Simulation summary

| Compound | Space group | Method | net magnetization [μB per atom] |
|---|---|---|---|
| Cu2Si2As2SeS | Pm | DFT-r2SCAN | 0.00 |
| trigonal Hf6Li3N8 | P-3m1 | DFT-r2SCAN | 0.00 |
| tetragonal As2BMn4 | I4/mcm | DFT-r2SCAN | 1.74 |
| rhombohedral Ba2Mg2Sb2Te | R-3m | r²SCAN+rVV10 | 0.00 |
| monoclinic Ga23MgRu8 | Cm | DFT-r2SCAN | 0.00 |
| monoclinic C2KN4Ta4 | P21/m | DFT-r2SCAN | 0.00 |
| rhombohedral AsInO3 | R-3 | r²SCAN+rVV10 | 0.00 |
| monoclinic CuO4ScTi | C2/m | r²SCAN+U | 0.00 |
| LiZnFeMo3O8 | R3m | DFT-r2SCAN | 0.00 |
| ZnBeGeSiN4 | Pmn21 | DFT-HSE06 | 0.00 |
| tetragonal AlCo2P | P4/mmm | DFT-r2SCAN | 0.00 |
| trigonal Ge3In2Te9Zn3 | P3m1 | r²SCAN+rVV10 | 0.00 |
| Ba6Pd3Au | P21/m | DFT-r2SCAN | 0.00 |
| tetragonal Ca2LiO4Y | I41/amd | DFT-r2SCAN | 0.00 |
| cubic BaNbO6SrZr | F-43m | DFT-r2SCAN | 0.00 |
| La2SnSb2Te3 | P4/nmm | r²SCAN+rVV10 | 0.00 |
| monoclinic Cs2HgSe4Sn | C2/c | r²SCAN+rVV10 | 0.00 |
| trigonal SnSrTe2 | P-3m1 | r²SCANh | 0.00 |
| perovskite potassium magnesium fluoride | Pm-3m | r²SCAN+rVV10 | 0.00 |
| Zr3TeO8 | P-1 | DFT-r2SCAN | 0.00 |
| hexagonal B8Be6Mo6W | P63/m | DFT-r2SCAN | 0.00 |
| Ag7Se2S2 | Cm | DFT-r2SCAN | 0.00 |
| hexagonal AlMg9 | P-6m2 | DFT-r2SCAN | 0.00 |
| SrCa2MoO6 | P-1 | r²SCANh | 0.00 |
| PbHgZn5In8Se20 | I-4 | r²SCAN+rVV10 | 0.00 |
| orthorhombic BInNb2 | Cmcm | DFT-r2SCAN | 0.00 |
| rhombohedral Ca2Na2SiTe | R-3m | r²SCAN+rVV10 | 0.00 |
| Ti7In2Ga2B8 | P-3m1 | DFT-r2SCAN | 0.00 |
| hexagonal As7Ni6 | P-6m2 | DFT-r2SCAN | 0.00 |
| CaCdTeO5 | C2 | DFT-r2SCAN | 0.00 |
| orthorhombic LuMg4Rh4Sc | Amm2 | DFT-r2SCAN | 0.00 |
| triclinic Mo2NiO7 | P-1 | r²SCAN+U+rVV10 | 0.00 |